{"formula": "Li3CuCl4(11-20) surface", "sg": "R3m", "case": "9.5-Å-thick slab", "xc": "HISS", "CBM depth below vacuum [eV]": 1.91}
{"formula": "Mg2Sc3Ag3", "sg": "P-1", "case": "Mg_Ag^{0} center (8-fold site), 32-atom supercell, referenced to the pure elements", "xc": "HSE", "remark": "doubtful: it includes the strain energy of another functional's geometry", "formation energy E_f [eV]": 0.54}
{"formula": "InSb2S4F", "case": "Ge substituting for Sb (5-fold site) in a sheet, 1 in 8", "xc": "r²SCAN", "remark": "doubtful", "E_vac − E_VBM [eV]": 5.68}
{"formula": "MnFe5Ni4", "sg": "Pmmm", "xc": "HSE", "remark": "doubtful", "V/N [A^3/atom]": 12.2}
{"formula": "Ti5Ru4Al(110) surface", "sg": "P4/mmm", "case": "8.7-Å-thick slab", "xc": "HISS", "theoretical electronic band gap [eV]": 0.00}
{"formula": "W2S3Se", "sg": "P2_1/m", "xc": "LDA", "theoretical electronic band gap [eV]": 0.85}
{"formula": "Ca2Co3O8", "sg": "C2/m", "case": "Cl_O center (site 1 of 3), site fraction 1/16", "xc": "r2SCAN+rVV10", "average DOS within approximately ±0.4 eV of the Fermi level [states/eV per atom]": 0.284, "spin polarization ratio near the Fermi energy [%]": -90.04, "total spin moment ms of the cell [Bohr magnetons]": 5, "maximum spin magnetic moment on a single atom [Bohr magnetons]": 0.722}
{"formula": "CdGa5Al5O16", "sg": "Cm", "case": "V_O^{0} center (site 8 of 12), 27-atom supercell, referenced to the pure elements", "xc": "GGA-PBEsol", "formation energy E_f [eV]": 5.11}
{"formula": "Cu3AgHg2Sn2S4Se4", "sg": "P1", "xc": "GAM", "V/N [A^3/atom]": 26.1}
{"formula": "Mg2Zn3Se2Te3", "sg": "Cm", "case": "Al_Zn center (site 1 of 3), site fraction 1/9", "xc": "r²SCAN", "theoretical widest gap in the density of states around EF [eV]": 1.414, "theoretical E_gap (HOMO-LUMO) [eV]": 0.000}
{"formula": "Sc3NiZn2(010) surface", "sg": "Cmmm", "case": "20.6-Å-thick slab", "xc": "r²SCAN", "workfunction [eV]": 3.92}
{"formula": "RuCuAl4(101) surface", "sg": "P4/mmm", "case": "13.4-Å-thick slab", "xc": "GGA-PBEsol", "remark": "doubtful: the k-mesh, or the interpolation on it, may be too coarse", "average DOS within approximately ±0.2 eV of the Fermi level [states/eV per atom]": 0.491}
{"formula": "Zr3S2TeSe3", "sg": "P1", "xc": "SOGGA11", "remark": "doubtful: it includes the strain energy of another functional's geometry", "alloy formation enthalpy from the R3 parent compounds Zr3S2Se4 and Zr3S2Te4 [meV atom⁻¹]": -2.175}
{"formula": "Li2Ba2PSb", "sg": "P-6m2", "xc": "GGA-PBEsol", "ΘD (elastic) [K]": 268.4}
{"formula": "MgAg2Cu", "case": "(110)-oriented film, roughly 11 angstroms thick", "xc": "GGA-PBEsol", "lattice parameter along the a axis [Å]": 4.448, "length of lattice vector b [Å]": 6.291, "mean nearest-neighbour (NN) spacing [Å]": 2.682, "height difference Δz between the highest and lowest atoms [Å]": 9.227}
{"formula": "Mg5Se3STe", "sg": "Cm", "xc": "GGA-PBEsol", "remark": "doubtful", "electron effective mass [m_0]": 0.28}